First-principles data

At the HSE06 on r²SCAN geometries level, a Ga atom (bonded to 4 O; 3.10 Å from the defect) at an O vacancy holding one H (charge -1; as H on metal; the missing O was bonded to 3 Ga; nearest metals Ga at 1.6 Å, In at 1.8 Å, Ga at 2.1 Å, Ga at 3.1 Å and Ga at 3.4 Å) in In-Ga-O in the amorphous phase (In:Ga at. ratio 1:5) (remark: such values missed their lab check; a learned potential made the glass; metals trap two of the electrons, and in HSE06 such forms are almost never as stable as charge +1; the sign means little, as η is near 1) shows a quadrupole interaction constant C_Q of the ⁷¹Ga nucleus of 23.6 MHz.
At the rev-vdW-DF2 level, an ordered monolayer of the amine C6H7N (R-NH2 → RNH2*, R = phenyl) on bare (001) surface of the monoclinic polymorph of WO$_3$ (coverage 3.69 molecules nm⁻², 2 per surface cell) (remark: this kind of calculation missed its lab check) shows a d$_{SAM}$ (top uncoated-surface atom to top adsorbate atom, excl. H) of 3.2 Å.
According to r²SCAN on r²SCAN+rVV10 geometries, an F atom (in F5Mo; bonded to Mo, and to Co of the surface; F-Mo 2.04 Å, F-surface Co 2.02 Å; one of 2 alike) of reacted MoF6 (split into F5Mo (on Co) and F (on Co)) on bare Co(0001) (coverage 1.19 per nm²) (remark: other products may be lower) has a net Bader charge of the fluorine atom in the ground state of -0.68 e, a Bader charge on F in the core-hole state, including the charge of the hole of -0.03 e and a Bader electrons gained by the adsorbate upon core-hole creation (overestimates the charge transfer) of 0.64.
At the r²SCAN ΔSCF on r²SCAN+rVV10 geometries level, an N atom (in C2H6N; bonded to 2 C, and to Al of the surface) of the adsorbed product of the step Hf(NMe2)4 → Hf(NMe2)3* + NMe2* on pristine AlN (10$\bar{1}$0) facet (surface concentration Γ = 1.08 nm⁻²) (remark: not checked against measurements; the product may have lower forms) shows a N 1s binding energy minus that of N bonded to 2 C and one Hf in Hf(NMe2)4 gas of -0.21 eV, an initial-state component of the N 1s XPS chemical shift with respect to N bonded to 2 C and Hf in gaseous tetrakis(dimethylamido)hafnium of 0.86 eV and a final-state (FS) term of the N 1s CLS vs. N coordinated by 2 C and Hf in a free TDMAH molecule of -1.07 eV.
According to DFT (r2SCAN), an extra C atom in amorphous Ru50Ta50 (in one cell, at the most stable site, with nearby atoms Ru 2.11, Ta 2.13, Ru 2.15, Ta 2.15, Ta 2.19, Ta 2.26 Å away, without zero-point energy) (remark: not checked against measurements; a learned potential made the glass) has a solution energy at the most stable site (per atom, from diamond) of -0.78 eV.
At the r²SCAN+rVV10//rev-vdW-DF2 level, solid Mo(C5H12N2S)(CO)5 (C5H12N2S has SMILES CN(C)C(=S)N(C)C) (molecular crystal, space group P21/c, Z = 4 in the primitive cell) (remark: the same calculation in rev-vdW-DF2 missed its lab check on differences between like compounds; melting and decomposition are ignored) shows a log10 of the vapor pressure in Pa at 25 °C of -5.1, a log10 of the vapor pressure in Pa at 75 °C of -1.8, a log10 of the vapor pressure in Pa at 125 °C of 0.8, a log10 of the vapor pressure in Pa at 175 °C of 2.7 and a sublimation temperature T$_{sub}$ at a vapour pressure of 1 mmHg of 432 K.
At the ωB97M-V/C-PCM//B3LYP-D4 level, hydrolytic cleavage of the silicon–oxygen bond of the SiO$_2$ model compound SiF$_3$-OSiH$_3$ facilitated by aqueous NH$_3$ (3 additional explicit water molecules, 1 M etchant, associative pathway, not the lowest path found) (remark: this method missed its lab check) shows a Gibbs free energy of activation ΔG‡ at 25 °C for the greatest climb from the reactants or any previously reached minimum of 69.2 kJ/mol.
At the transition-state theory on rev-vdW-DF2//r²SCAN+rVV10 level, the ligand transfer F* + TiCl4 → Cl* + TiFCl3, which hands Cl to a top Al atom (originally bonded to 2 O and 2 F) on amorphous Al$_2$O$_3$ (7.2 F nm⁻²) (lateral cell area of 1.11 nm²) (remark: r2SCAN+rVV10 missed its lab check on barriers; a higher saddle may lie on the way; a lower path may exist; much of the barrier may be the way back from a partly reacted state; one patch of a glass that a learned potential made; the products lie above the transition state; the surface is metastable, as it has a lower form) shows a log10 of the rate of passing over the activation barrier in s⁻¹ per available site, gas reactant at 1 Torr, 150 °C of -0.1, a log10 of the rate of passing over the activation barrier in s⁻¹ per available site, gas reactant at 1 Torr, 250 °C of 0.0, a log10 of the rate of passing over the activation barrier in s⁻¹ per available site, gas reactant at 1 Torr, 350 °C of 0.0, a log10 of the first-order rate constant in s⁻¹ for reaction of the adsorbed reactant at 150 °C of 5.7, a log10 of the first-order rate constant in s⁻¹ for reaction of the adsorbed reactant at 250 °C of 7.2 and a log10 of the first-order rate constant in s⁻¹ for reaction of the adsorbed reactant at 350 °C of 8.2.
At the RPBE on rescaled rev-vdW-DF2 geometries level, inward diffusion of H at the Ru(0001) surface (1.7 H atoms/nm², from its most stable site on the surface to that up to 2.15 Å deep) shows an E$_a$ (overall, without ZPE) of 1.02 eV.
According to PBEsol on r²SCAN+rVV10 geometries, substitutional Y_Hf defect at the (110) 180° domain wall of Pca2_1 Hf$_{0.5}$Zr$_{0.5}$O$_2$ (with the tetragonal pattern reversed and the polar layers in register, cations ordered in planes that alternate along c, charge -1, defect at (0.5, 0.5, 0) of the non-polar parent's cell, one defect per 74 Å² of wall, wall moving with oxygen crossing the cation plane) (remark: not checked against measurements; depends on the cell's width; uncorrected for its images' field, which can attract the wall) has an energy barrier for the domain wall to step through the defect in the easier direction of 0.200 eV, a migration barrier for the domain-wall step through the defect, harder direction of 0.352 eV, a ΔE$_{barrier}$ for the DW to pass the defect, overall, easier direction of 0.370 eV and an E$_a$ for domain-wall motion past the defect (overall, hard direction) of 0.384 eV.
At the DFT (r2SCAN) level, F at the Σ9 (221)[1-10] symmetric tilt grain boundary in fcc Cu (most stable site, one solute atom per 0.77 nm²) shows a minimum F-Cu distance from the solute of 2.03 Å, a F solute charge from Bader analysis of -0.76 e and a fluorine solute atomic volume from Voronoi analysis of 12.5 Å³.
According to rev-vdW-DF2, Al(Me-amd)(CH3)2 adsorbed on Rh(111) (Me-amd: N,N'-dimethylacetamidinate) (remark: this method missed its lab check; some starts fell apart, so it may be short-lived) has an E$_{ads}$ (negative if bound) of -2.50 eV and a formation energy taking Al(s), CH$_4$(g), NH$_3$(g) and H$_2$(g) as the reference states of 2.09 eV.
At the DFT (r2SCAN) level, a Zn atom (bonded to 3 O; to 4 O without the defect; 1.91 Å from the defect) at an O vacancy holding one H (charge +1; as H on metal; the missing O was bonded to 1 In and 3 Zn; nearest metals Zn at 1.9 Å, Zn at 2.3 Å, In at 2.6 Å, Zn at 2.9 Å and Ga at 3.2 Å) in amorphous InGaZnO4 (cooled at 270 K/ps) (remark: such values missed their lab check; a learned potential made the glass; includes a lasting rearrangement of the glass) shows a ⁶⁷Zn NMR quadrupolar coupling parameter C_Q of 50.4 MHz and an asymmetry parameter η of the electric field gradient tensor of 0.34.
At the ωB97X-D3(BJ) level, gaseous TeH(vinyl)⁻ (doublet, anion of: hydrido(vinyl)tellurium) (remark: the ion is at best metastable) shows a Te–H distance (center to ligand) of 1.852 Å, a Te–C distance (center to ligand) of 2.259 Å and a C-Te-H bond angle of 139 degrees.
At the PBE0-D3(BJ)/SMD//B3LYP-D4 level, the aqueous cleavage of the Si-O bond of Si(OH)F2-OSiH3 (a cluster model of SiO2) by F⁻ (6 further explicit waters, etchant at 1 mol/L, associative path) (remark: this method missed its lab check; the change with temperature is unreliable) shows a lg(k/s⁻¹) per bond from Eyring theory at 80 °C and c(etchant) = 1 mol/L of 5.1.
At the PBEsol + defect scattering theory level, C$_\text{i}$ in LuSi [No. 63] (remark: not checked against measurements) shows a Tr(Δρ$_0$)/(3c) (c → 0) of 39.6 μΩ cm per at.%.